DFT results

Within GGA-PBEsol, TaNbPt2Zn8 in C2/m, No. 12 is found to have a formation enthalpy of -0.1 eV atom⁻¹.
Within r²SCAN, ordered In0.4Ga0.6P in R3m, No. 160 is found to have a calculated electronic band gap of 1.2 eV. As measured, In0.4Ga0.6P (alloy, F-43m) has a band gap of 1.85 eV (approximate; 30-35 nm film made by In ion implantation of GaP(111) and annealing).
SrAgLaIn in P4mm, No. 99 was studied in r²SCAN, where its volume equals 30 Å³/atom.
Within rVV10, LaY2F3At6 in Cm, No. 8 (remark: without LO-TO splitting) is found to have an ω_max(Γ) of 263 cm⁻¹.
Within r²SCAN, RuNiAgAl2 in I4mm, No. 107 (+2.25% (001) biaxial strain) is found to have a strain component in the direction normal to (001) of -2.341 %.
Cd4SSe2Te in Cm was studied in GGA-PBEsol, where its conduction-band effective mass equals 0.06 mₑ.
B4AlSb3As2 in Imm2, No. 44 was studied in TASK, where its density of electronic states g(E) within roughly 0.2 eV on either side of the Fermi level equals 0.052 states/eV per atom.
Within PET-MAD-S 1.6 (machine-learned potential), PbFCl-type LaSeF in P4/nmm, No. 129 is found to have an isotropic shear modulus μ (Hill approximation) of 33.77 GPa, an E_Hill of 88.97 GPa, an elastic stiffness c11 of 135.1 GPa, an elastic stiffness c12 of 59.25 GPa, an elastic stiffness c13 of 62.92 GPa and an elastic stiffness c33 of 98.35 GPa.